[r²SCAN+rVV10] GaN(10-10), with one NH2 on each top Ga and one H on each top N, after adsorbing 6.1 HF per nm², 0.99 nm² cell: average Bader charge before modification on lifted surface N bonded to 1 added H = -1.31 e, ⟨q_Bader⟩ after modification, lifted surface N bonded to 1 added H = -1.15 e
[r²SCAN+rVV10] O-covered Rh(111) at a coverage of 24.1 O atoms/nm², starting from the clean surface, 0.75 nm^2 surface supercell (remark: a rebuilt layer, which a real surface needn't reach; r2SCAN+rVV10's magnetism here may be an artefact): initial-state mean Bader charge of the surface rhodium atoms that go on to bond 4 added O = -0.05 e, Q_Bader (mean, after modification) of surface Rh bonded to 4 added O = 1.03 e, mean interatomic distance, prior to modification, along the Rh–Rh back bonds that stay intact, for surface Rh binding 4 added O = 2.671 Å, ⟨d(Rh–Rh)⟩ of the intact back bonds after modification for surface Rh bonded to 4 of the added O atoms = 2.871 Å
[r²SCAN+rVV10] silicon (100) surface, initially bare with p(2×2) buckled dimers, with 6.8 × 10¹⁴ N atoms/cm² adsorbed, 1.18 nm^2 surface supercell (remark: a rebuilt layer, which a real surface needn't reach): initial-state mean Bader charge of the surface silicon atoms that go on to bond 2 added N = 0.08 e, Q_Bader (mean, after modification) of surface Si bonded to 2 added N = 1.55 e, mean interatomic distance, prior to modification, along the Si–Si back bonds that stay intact, for surface Si binding 2 added N = 2.359 Å, ⟨d(Si–Si)⟩ of the intact back bonds after modification for surface Si bonded to 2 of the added N atoms = 2.349 Å
[r²SCAN+rVV10] initially clean Cu₂O(111) with 14.5 adsorbed HCl molecules per nm², 1.24 nm^2 surface supercell (remark: a rebuilt layer, which a real surface needn't reach): average Bader charge before modification on lifted surface Cu bonded to 3 added Cl = 0.58 e, ⟨q_Bader⟩ after modification, lifted surface Cu bonded to 3 added Cl = 0.57 e, avg. d(Cu–Cu) of intact backbonds before modification (lifted surface Cu bound to 3 added Cl) = 2.487 Å, Cu–Cu distance following modification, averaged over the intact back bonds of a lifted surface Cu carrying 3 added Cl = 2.670 Å
[r²SCAN+rVV10] clean GaAs(110) surface after uptake of 17.7 O atoms/nm², 1.35 nm^2 surface supercell (remark: a rebuilt layer, which a real surface needn't reach): average Bader charge before modification on lifted surface As bonded to 3 added O = -0.63 e, ⟨q_Bader⟩ after modification, lifted surface As bonded to 3 added O = 1.81 e
[r²SCAN+rVV10] bare m-ZrO₂(001) + 8.4 HF(ads)/nm² in a rearranged geometry, 1.07 nm^2 surface supercell (remark: a rebuilt layer, which a real surface needn't reach): initial-state mean Bader charge of the surface oxygen atoms that go on to bond 1 added H = -1.24 e, Q_Bader (mean, after modification) of surface O bonded to 1 added H = -1.27 e, dbb(O–Zr), mean over intact back bonds, before modification, surface O bonded to 1 added H = 1.968 Å, post-modification average O–Zr back-bond distance (unbroken bonds) at surface O sites with 1 added H = 2.108 Å
[r²SCAN+rVV10] initially bare Au(111), after adsorbing 13.7 O per nm², 0.87 nm² cell (remark: a rebuilt layer, which a real surface needn't reach): average Bader charge before modification on lifted surface Au bonded to 4 added O = -0.03 e, ⟨q_Bader⟩ after modification, lifted surface Au bonded to 4 added O = 1.16 e, avg. d(Au–Au) of intact backbonds before modification (lifted surface Au bound to 4 added O) = 2.899 Å, Au–Au distance following modification, averaged over the intact back bonds of a lifted surface Au carrying 4 added O = 3.124 Å
[r²SCAN+rVV10] AlN (0001) face bearing H₂O on one in four first-layer Al atoms and OH on all the others, once it has adsorbed 8.0 HCl/nm², 1.00 nm^2 surface supercell (remark: a rebuilt layer, which a real surface needn't reach; the polar slab has an unscreened field; the starting surface has a lower form): initial-state mean Bader charge of the surface nitrogen atoms that go on to bond 1 added H = -2.49 e, Q_Bader (mean, after modification) of surface N bonded to 1 added H = -2.07 e, dbb(N–Al), mean over intact back bonds, before modification, surface N bonded to 1 added H = 1.888 Å, post-modification average N–Al back-bond distance (unbroken bonds) at surface N sites with 1 added H = 1.869 Å
[r²SCAN+rVV10] hydroxylated β-Ga2O3(010), with 5.8 terminal OH and 5.8 bridging OH per nm², after adsorbing 2.9 HF per nm², 1.37 nm² cell (remark: the starting surface has a lower form): initial-state mean Bader charge of the surface oxygen atoms that go on to bond 1 added H = -1.26 e, Q_Bader (mean, after modification) of surface O bonded to 1 added H = -1.21 e
[r²SCAN+rVV10] rearranged bare C54-TiSi₂(001) carrying 3.8 adsorbed N per nm², 1.57 nm^2 surface supercell (remark: a rebuilt layer, which a real surface needn't reach): initial-state mean Bader charge of the surface titanium atoms that go on to bond 1 added N = 1.25 e, Q_Bader (mean, after modification) of surface Ti bonded to 1 added N = 1.32 e, pre-modification mean length of intact back-bonds to Si and Ti at surface Ti sites that receive 1 added N = 2.696 Å, average length of intact back bonds to Si and Ti after modification, for surface Ti bonded to 1 added N = 2.697 Å
[r²SCAN+rVV10] anatase TiO₂(001) with 3.1 HBr per nm² adsorbed on the clean surface, 1.28 nm^2 surface supercell (remark: a rebuilt layer, which a real surface needn't reach; the starting surface has a lower form): initial-state mean Bader charge of the surface titanium atoms that go on to bond 1 added Br = 2.29 e, Q_Bader (mean, after modification) of surface Ti bonded to 1 added Br = 2.26 e, dbb(Ti–O), mean over intact back bonds, before modification, surface Ti bonded to 1 added Br = 1.933 Å, post-modification average Ti–O back-bond distance (unbroken bonds) at surface Ti sites with 1 added Br = 1.924 Å
[r²SCAN+rVV10] S-covered Cu(100) at a coverage of 15.8 S atoms/nm², starting from the clean surface, 1.01 nm^2 surface supercell (remark: a rebuilt layer, which a real surface needn't reach): initial-state mean Bader charge of the surface copper atoms that go on to bond 2 added S = 0.02 e, Q_Bader (mean, after modification) of surface Cu bonded to 2 added S = 0.25 e, mean interatomic distance, prior to modification, along the Cu–Cu back bonds that stay intact, for surface Cu binding 2 added S = 2.520 Å, ⟨d(Cu–Cu)⟩ of the intact back bonds after modification for surface Cu bonded to 2 of the added S atoms = 2.537 Å
[r²SCAN+rVV10] initially bare (110)-oriented rutile GeO₂ after a surface uptake of 8.4 × 10¹⁴ HF/cm², 1.07 nm^2 surface supercell (remark: sensitive to the slab's thickness): initial-state mean Bader charge of the surface oxygen atoms that go on to bond 1 added H = -1.23 e, Q_Bader (mean, after modification) of surface O bonded to 1 added H = -1.27 e, dbb(O–Ge), mean over intact back bonds, before modification, surface O bonded to 1 added H = 1.787 Å, post-modification average O–Ge back-bond distance (unbroken bonds) at surface O sites with 1 added H = 1.904 Å
[r²SCAN+rVV10] Cl-covered Ir(100) at a coverage of 6.8 Cl atoms/nm², starting from the clean surface, 1.18 nm^2 surface supercell: initial-state mean Bader charge of the surface iridium atoms that go on to bond 1 added Cl = -0.06 e, Q_Bader (mean, after modification) of surface Ir bonded to 1 added Cl = 0.14 e, mean interatomic distance, prior to modification, along the Ir–Ir back bonds that stay intact, for surface Ir binding 1 added Cl = 2.673 Å, ⟨d(Ir–Ir)⟩ of the intact back bonds after modification for surface Ir bonded to 1 of the added Cl atoms = 2.685 Å
[r²SCAN+rVV10] β-Si₃N₄(0001) (6.0 OH nm⁻², 6.0 NH nm⁻²) covered with 2.7 nm⁻² of adsorbed HF, 1.50 nm^2 surface supercell (remark: a rebuilt layer, which a real surface needn't reach; the starting surface has a lower form): initial-state mean Bader charge of the surface nitrogen atoms that go on to bond 1 added H = -2.40 e, Q_Bader (mean, after modification) of surface N bonded to 1 added H = -1.98 e, dbb(N–Si), mean over intact back bonds, before modification, surface N bonded to 1 added H = 1.716 Å, post-modification average N–Si back-bond distance (unbroken bonds) at surface N sites with 1 added H = 1.718 Å
[r²SCAN+rVV10] clean InP(110) surface after uptake of 12.2 Br atoms/nm², 1.47 nm^2 surface supercell (remark: a rebuilt layer, which a real surface needn't reach): initial-state mean Bader charge of the surface indium atoms that go on to bond 1 added Br = 0.94 e, Q_Bader (mean, after modification) of surface In bonded to 1 added Br = 1.07 e, dbb(In–P), mean over intact back bonds, before modification, surface In bonded to 1 added Br = 2.565 Å, post-modification average In–P back-bond distance (unbroken bonds) at surface In sites with 1 added Br = 2.601 Å